DFT-HSE06 run on h-BN, pair made of a carbon substitutional on boron and a magnesium substitutional on boron, at the measured lattice, charge -1, spin 1/2, about C1 symmetry, nucleus: B with 3 N at 1.44 to 1.46 Å, 2.48 Å from the atom with the most spin (remark: this charge is never the stable one; in a test radical the isotropic part was over 25% off the all-electron value) finished: a_iso(¹¹B) = 3.74 MHz, ¹¹B anisotropic hyperfine constant b (A∥ = a + 2b) = 2.81 MHz
DFT-HSE06 run on H-decorated N_Si near the interface of SiO2 on Si(001), interface model 3, 0.8 angstroms inside the SiO2 (amorphous) from interface 1 (remark: one site in one model; one charge is only metastable; the passivant doesn't stay bonded at the defect; its depth differs with its charge; this method missed its lab check) finished: ε(+2/0) − E_VBM, Si = -0.81 eV, ε(+1/0) − E_VBM, Si = -1.69 eV
optB88-vdW//rev-vdW-DF2 run on reaction Ti(CH3CH(CH3)O)* + H* → Ti* + CH3CH(CH3)OH* on Si/Ti-terminated C54-TiSi2(131) (axes a < b < c) (remark: the same calculation in rev-vdW-DF2 missed its lab check; the saddle is only one stage's, and another may be higher; DFT didn't follow the whole path) finished: reaction barrier referenced to the separately adsorbed reactants = 2.36 eV
B3LYP-D4/C-PCM run on the intermediate in the aqueous cleavage of the Si-H bond of Si(SiH3)3-H (a cluster model of silicon) by HF, 2 further explicit waters, etchant at 1 mol/L, associative path; at this point: adduct finished: Si(central)–H(leaving) bond length = 1.506 angstrom, Si-F bond length (entering group) = 1.781 angstrom, angle between the newly formed bond and the leaving-group bond = 89 °
HSE06 on r2SCAN geometries run on melt-quenched amorphous InGaZnO4 (quench rate 3 K/ps), In atom (bonded to 6 O; to 5 O without the defect; 2.72 Å from the defect) at interstitial H (charge -1; as a hydroxyl; nearest metals Zn at 2.5 Å, In at 2.6 Å, In at 2.7 Å, In at 2.7 Å and In at 2.7 Å) (remark: such values missed their lab check, which had only other elements; a learned potential made the glass; metals trap two of the electrons, and in HSE06 such forms are almost never as stable as charge +1; includes a lasting rearrangement of the glass) finished: ¹¹⁵In C_Q = 190 MHz
DFT-r2SCAN run on amorphous oxide of In and Zn in the atomic ratio 5:1, O atom (bonded to 3 In and 1 Zn; 3.68 Å from the defect) at interstitial H (charge -1; as a hydroxyl; nearest metals In at 2.6 Å, In at 2.8 Å, In at 2.8 Å, In at 2.8 Å and In at 2.8 Å) (remark: not checked against measurements; a learned potential made the glass; it may ionize in a larger cell; metals trap two of the electrons, and in HSE06 such forms are almost never as stable as charge +1; includes a lasting rearrangement of the glass; without the cell's charged background, about 0.2 eV higher per unit of positive charge; with the core hole its sign may differ) finished: O 1s BE shift (initial state only) vs. mean O BE of the defect-free film = -0.01 eV, O 1s binding energy shift without final-state effects, relative to the same atom in the absence of the defect = -0.15 eV
HSE06 on r2SCAN geometries run on amorphous In-Ga oxide (In:Ga = 1:1), O atom (bonded to 2 In and 2 Ga; 3.56 Å from the defect) at an O vacancy holding one H (charge -1; as H on metal; the missing O was bonded to 3 In and 1 Ga; nearest metals Ga at 1.7 Å, In at 2.0 Å, In at 2.4 Å, In at 2.7 Å and In at 2.9 Å) (remark: such values missed their lab check; a learned potential made the glass; the structure isn't a minimum in HSE06; it may ionize in a larger cell; metals trap two of the electrons, and in HSE06 such forms are almost never as stable as charge +1; the sign means little, as η is near 1) finished: NQCC C_Q for ¹⁷O = -2.07 MHz
ωB97M-V//ωB97X-D3(BJ) run on gas-phase dissociation Ti(NMe2)3(OSiH3)⁺ → Ti(NMe2)3⁺ + SiH3O (remark: not checked against measurements) finished: ΔE of dissociation at 0 K = 3.93 eV
LAK on r2SCAN geometries run on Cl-doped CdTe (F-43m, 9.0×10²⁰ cm⁻³, 6.25% of Te sites substituted), periodically arranged neutral impurities, cell dimensions from r2SCAN+rVV10 for the undoped crystal, no spin-orbit interaction (remark: not checked against measurements) finished: doping-induced valence band edge shift (aligned at the host cores) = -0.116 eV, remaining spectral weight at the top of the valence band = 90 %, Cl-projected weight of the valence-band edge = 0.7 %, ΔE_CBM (doped minus undoped, host cores aligned) = -0.281 eV, spectral weight retained by the conduction band edge = 92 %, Cl contribution to the conduction band minimum = 2.4 %
DD-r2SCAN run on 4H-SiC [P63mc], pair made of a carbon antisite on the silicon site and a vacant silicon site, at the h site of Si and the k site of Si, spin moment 2 μB in charge state -2 and 1 μB in charge state -3 (remark: the spin is unsure; such barriers missed their lab check, and real ones can be far lower) finished: nonradiative electron capture barrier in the Marcus approximation, charge state -2 before capture = 0.02 eV
HSE06 on r2SCAN geometries run on amorphous oxide with a metal composition of In:Ga:Zn = 1:4:1, Ga atom (bonded to 4 O at 1.82 to 1.88 Å) (the higher in coupling of 2 such), defect-free, melt-quenched sample 7 (remark: such values missed their lab check; a learned potential made the glass) finished: ⁷¹Ga quadrupolar coupling constant C_Q = 18.2 MHz
r2SCAN on r2SCAN+rVV10 geometries run on amorphous-phase La2O3, one He atom, deepest energy well in a single cell, centered 2.63 Å from the closest atom of the undisturbed matrix, with a closest contact of 2.67 Å between He and O (remark: not checked against measurements; a learned potential made the glass; a structure isn't fully relaxed) finished: binding energy of the dissolved species in the host (free gas as zero, negative if bound) = 0.14 eV